First-principles data

adsorbate-free Y2O3(111) in the bixbyite structure, O atom (in C2H5O; bonded to C, and to 2 Y of the surface) of reacted EtOH (split into C2H5O (on Y) and H (on O)), surface coverage 0.52 nm⁻² | r2SCAN on r2SCAN+rVV10 geometries (remark: other products may be lower) | Bader atomic charge q(O) in the electronic ground state: -1.31 e | final-state partial charge on O from Bader analysis, including the charge of the core hole: -0.75 e | number of electrons gained by the adsorbate on core-hole formation from Bader analysis, which overestimates the charge transfer: 0.19
clean (0001) surface of hexagonal La2O3, surface O atom (bonded to H and 3 La; 0.5 Å above the adsorbate-free surface's top heavy atom) beside reacted HF (split into F (on La) and H (on O)), surface coverage 0.83 nm⁻² | r2SCAN on r2SCAN+rVV10 geometries (remark: other products may be lower) | Bader atomic charge q(O) in the electronic ground state: -1.38 e
bare monoclinic HfO2(001), surface O atom (bonded to 2 Hf, and to Si of the adsorbate; 0.1 Å above the adsorbate-free surface's top heavy atom) beside intact adsorbed Si2H6, coverage 0.95 per nm² | r2SCAN on r2SCAN+rVV10 geometries (remark: the surface is metastable, as it has a lower form; at best metastable, as a reacted form is lower; a bond of the surface opens) | Bader atomic charge q(O) in the electronic ground state: -1.48 e | final-state partial charge on O from Bader analysis, including the charge of the core hole: -0.89 e
buckled-dimer Si0.5Ge0.5(100)p(2×2) surface without adsorbates, O atom (bonded to C, and to Si of the surface) of intact adsorbed acetylacetone (enol), surface coverage 0.82 nm⁻² | r2SCAN on r2SCAN+rVV10 geometries (remark: one random arrangement of the alloy) | Bader atomic charge q(O) in the electronic ground state: -1.40 e | final-state partial charge on O from Bader analysis, including the charge of the core hole: -0.83 e | number of electrons gained by the adsorbate on core-hole formation from Bader analysis, which overestimates the charge transfer: 0.25
hexagonal CSi (P63mc), O on Si's site at the single Shockley stacking fault (3,1) on (0001), polytype 4H, Zhdanov numbers along the outward normal of the Si face, net charge 0 | r2SCAN (VASP) | Bader charge on O at the site closest to the fault plane: -0.7 e | d_min(O–C) at the site closest to the fault plane: 1.607 Å | O off-site displacement (site nearest the fault plane): 0.38 Å | net atomic charge of O from Bader analysis, far from the fault: -0.7 e | minimum O–C distance far from the fault plane: 1.610 Å | distance of the O atom from its ideal site in the bulk-like region far from the fault: 0.38 Å
monoclinic O2Zr (P21/c), fluorine on the oxygen site next to hafnium on the zirconium site (F_O–Hf_Zr), charge state +1, at the O site coordinated by 3 Zr at 2.05–2.16 Å | DFT (r2SCAN) | Bader effective charge of an individual O atom at a distance of 4.5 Å from the defect center: -1.35 e | Bader effective charge of an individual O atom at a distance of 5.2 Å from the defect center: -1.35 e | Bader effective charge of an individual Zr atom at a distance of 5.3 Å from the defect center: 2.67 e
α-cristobalite SiO2(101) with 4.9 single silanols per nm², O atom (in Cl2H2O2V; bonded to H and V; accepting an H bond from O; one of 2 alike) of the adsorbed product of the step O-VOCl2* + H2O → O-VCl2(OH)2* (earlier: VOCl3 binds at O-H and loses Cl as HCl), coverage 0.61 per nm² | r2SCAN on r2SCAN+rVV10 geometries (remark: the product may have lower forms) | Bader atomic charge q(O) in the electronic ground state: -1.13 e | final-state partial charge on O from Bader analysis, including the charge of the core hole: -0.78 e | number of electrons gained by the adsorbate on core-hole formation from Bader analysis, which overestimates the charge transfer: 0.20 | spread of initial-state O 1s binding-energy shifts over like sites (maximum minus minimum): 0.28 eV
c-In2O3, aluminum on the indium site next to tungsten on the indium site (Al_In–W_In), charge +3, on the In site with 6 O at 2.13 to 2.23 Å, atom: O with 1 Al at 2.00 Å, 1 W at 2.09 Å, 2 In at 2.33 to 2.40 Å and 1 O at 2.55 Å, 2.0 Å from the defect | DFT (r2SCAN) | ground-state q_Bader(O): -1.35 e | O Bader charge variation ΔQ with respect to the perfect lattice: -0.06 e